GeSi3Ti4 in P2/m, #10, +4.5% uniaxial strain along [100], other dimensions held; DFT-PBEsol; density of states within about 0.2 eV of the Fermi energy: 0.616 states/eV per atom; E_strain: 15.25 meV/atom; uniaxial stress (+ tensile, − compressive): 6.903 GPa
OsRhPtNi in Pmmm, +3.6% biaxial strain in the (010) plane; DFT-r2SCAN; density of states within about 0.2 eV of the Fermi energy: 1.548 states/eV per atom; average Fermi velocity: 2.851 10⁵ m/s; E_strain: 44.07 meV/atom; ⟨σ_∥⟩ (tension positive): 13.38 GPa
Ti2Al intermetallic in Cmcm, #63; DFT-PBEsol; cell parameter a: 2.945 angstrom; length of lattice vector b: 14.26 angstrom; cell parameter along the c axis: 4.612 angstrom; mass per unit volume: 4.208 g cm⁻³; mean nearest-neighbour (NN) spacing: 2.759 angstrom
Sc5Ag4Al intermetallic in P4/mmm, #123, +0.75% biaxial strain in the (100) plane; DFT-HSE06; density of states within about 0.2 eV of the Fermi energy: 0.527 states/eV per atom; E_strain: 0.552 meV/atom; ⟨σ_∥⟩ (tension positive): 0.729 GPa
C15 Cr2Ti, +2.4% uniaxial strain along [111]; DFT-PBEsol; calculated energy band gap: 0.00 eV
caesium uranate in Cmmm, #65, +1% uniaxial strain along [100]; DD-r²SCANH; calculated min. direct gap: 6.009 eV
strontium titanium trioxide in Amm2, #38; MGGAC (remark: doubtful); directionally averaged hole effective mass (harmonic mean): 1.155 m_0
sodium silver carbide NaAgC2 in P4_2/mmc, #131; DFT (LDA); CBM effective mass: 0.24 m_0
manganese iron germanide MnFeGe in P6_3/mmc, #194, at 9 GPa; PBEsol+SOC; magnetization M: 0.88 μB/atom
cobalt germanide Co3Ge in Fm-3m, #225; DFT-r2SCAN; magnetization M: 1.10 μB/atom
RhNi2Cu2Al5 in P4mm, +1% biaxial strain in the (001) plane, other dimensions held; DFT-r2SCAN; density of states within about 0.2 eV of the Fermi energy: 0.347 states/eV per atom; E_strain: 2.718 meV/atom; ⟨σ_∥⟩ (tension positive): 3.357 GPa
In5AlP3Sb3 in P3m1; optPBE-vdW; elastic constant C44: 20.37 GPa; Hill-averaged Poisson ratio: 0.285; estimated Vickers hardness (empirical correlation): 3.452 GPa; aggregate compressional wave velocity V_P: 3.987 km s⁻¹; v_t (polycrystal): 2.186 km s⁻¹; Debye temperature (elastic): 231.9 K
chromium bismuth telluride CrBiTe2 in R-3m, #166; HISS; highest spin magnetic moment among all atomic sites: 3.405 μB
HfS4Se2Sn2 in C2/m, #12; PET-MAD-S 1.6+D3(BJ) (machine-learned potential); average volume per atom: 23.9 Å³/atom
lutetium indium nitride Lu6In2N in Fm-3m, #225; DFT-PBEsol; average volume per atom: 22.4 Å³/atom
V3Co intermetallic in Pm-3n, #223, +2% uniaxial strain along [110]; DFT-r2SCAN (remark: doubtful: the average over energy may be far from the value at the Fermi level itself, and can even change the other way); density of states within about 0.2 eV of the Fermi energy: 0.659 states/eV per atom
Mg6GeO8 in Fm-3m, +1.6% biaxial strain in the (001) plane; mTASK; CBM effective mass: 0.43 m_0
ClFeMoS4 in P4/nmm, #129; rVV10; formation energy from the elements: -0.43 eV atom⁻¹
magnesium cobalt oxide Mg3CoO4 in Cmmm, #65; DFT-r2SCAN (remark: doubtful: the run may have ended in a false, metastable or unconverged electronic or spin state); cell parameter a: 5.917 angstrom; length of lattice vector b: 8.543 angstrom; cell parameter along the c axis: 2.961 angstrom
CaCu2Al intermetallic in R-3m, #166; PBEsol+D3(BJ); density of states within about 0.2 eV of the Fermi energy: 0.440 states/eV per atom; average Fermi velocity: 7.336 10⁵ m/s
C4H8I4Sn in P-42_1c, #114, at 3 GPa; rVV10; lowest zone-centre optic mode frequency (negative when imaginary): -26.20 cm^-1
scandium zinc aluminum oxide ScZn3AlO6 in R3m, #160, -2.25% biaxial strain in the (11-20) plane; DFT-HSE06; calculated energy band gap: 3.91 eV
cesium silver gold selenide CsAgAu2Se2 in P-1, #2; DFT-r2SCAN; E_rel (reference: C2/m ordering, 67% unlike pairs): 0.025 meV/atom
TaCo8 intermetallic in I4/mmm, #139, no spin; DFT-HSE06; density of states within about 0.4 eV of the Fermi energy: 0.665 states/eV per atom